Computed values

| crystal | symmetry | method | result |
|---|---|---|---|
| Bi2TaO5F | Pca21 | r2SCAN | oxygen 2p occupation number per atom 4.9; O 2p-band center vs. VBM (occupied states) -2.65 eV; fluorine 2p occupation number per atom 5.6; F 2p-band center vs. VBM (occupied states) -4.32 eV |
| Ag2PbNpBr8 | P-1 | r²SCAN+rVV10 | distance between the nearest silver and bromine atoms 2.60 Å; distance between the nearest neptunium and bromine atoms 2.74 Å; distance between the nearest lead and bromine atoms 2.98 Å |
| BaCuF6 | R-3m | r2SCAN | maximum ρλ over the transport axes 741 ×10⁻¹⁶ Ω m²; spin polarization of the current 100 % |
| monoclinic Hf2TiPd2Cu2As4 | Pm | r2SCAN | Ti spin moment magnitude (with SOC) 0.40 Bohr magnetons |
| triclinic CuTaPS5 | P-1 | r²SCAN+rVV10 | effective mass of holes at 12° to the b-axis 1.4 m_0; m*_h,a 3.1 m_0 |
| hexagonal CsTiAt3 | P6_3/mmc | r²SCAN+rVV10 shifted to the HSE06 gap | static refractive index n(0) 2.08; electronic dielectric constant 4.33; RI at 589 nm 2.17; long-wavelength refractive-index anisotropy 0.053; Δn at 589 nm 0.067; photon energy at which the direct absorption coefficient reaches 1 μm⁻¹ 2.53 eV |
| monoclinic Cs6AuH2Br3 | C2/m | r²SCAN+rVV10 | ΔH_f -1.12 eV atom⁻¹ |
| tetragonal Rh12Si5 | I4/m | r2SCAN | rhodium 4d occupation number per atom 8.3; DOS-weighted average of E − E_F over occupied Rh 4d states -2.81 eV; silicon 3p occupation number per atom 2.6; DOS-weighted average of E − E_F over occupied Si 3p states -4.53 eV |
| tetragonal HfNiPd2 | P4/mmm | r2SCAN | ħω_p 2.56 eV; rms band velocity at the Fermi level 5.33 ×10⁵ m/s; figure of merit ρ_0λ 50.0 ×10⁻¹⁶ Ω m²; ω_p,min 2.50 eV; ħω_p (max) 2.69 eV; resistivity–mean free path product along the best axis 43.5 ×10⁻¹⁶ Ω m² |
| orthorhombic Sc2Cu3Al5 | Cmc2_1 | r2SCAN | ħω_p 3.50 eV; rms band velocity at the Fermi level 4.48 ×10⁵ m/s; figure of merit ρ_0λ 19.5 ×10⁻¹⁶ Ω m²; ω_p,min 1.90 eV; ħω_p (max) 4.70 eV; resistivity–mean free path product along the best axis 11.5 ×10⁻¹⁶ Ω m² |
| Sc20Si12C | P2/m | r2SCAN | average net Bader charge per Sc atom 1.44 e; average net Bader charge per Si atom -2.17 e; average net Bader charge per C atom -2.35 e |
| orthorhombic Cs2MgCl4 | Pnma | r²SCAN+rVV10 | ΔH_f -2.32 eV atom⁻¹ |
| monoclinic Pd2P2O7 | C2/c | r2SCAN | effective hole mass along the crystallographic c axis 7.8 m_0; hole effective mass perpendicular to the bc plane 16 m_0; hole mass along the b-axis 27 m_0 |
| tetragonal Ca2IrIn8 | P4/mmm | r2SCAN | ΔH_f -0.41 eV atom⁻¹ |
| rhombohedral ordered Hf0.5Zr0.5Cu3 | R-3 | r2SCAN | Hf 5d partial density of states at the Fermi level per eV per Hf atom 1.34; Zr 4d partial density of states at the Fermi level per eV per Zr atom 1.55; Cu 3d partial density of states at the Fermi level per eV per Cu atom 0.16 |
| monoclinic Ba2ZnF7 | C2/c | r2SCAN | average net Bader charge per Ba atom 1.74 e; average net Bader charge per Zn atom 1.63 e; average net Bader charge per F atom -0.73 e |